Computed values

BaCaMg$_{4}$Bi$_{4}$ [Cmmm, no. 65] / PBEsol (remark: doubtful: the cell and its end members may not have kept one structure) / energy of mixing from BaMg2Bi2 and CaMg2Bi2 in the I4/mmm structure: 3.763 meV/atom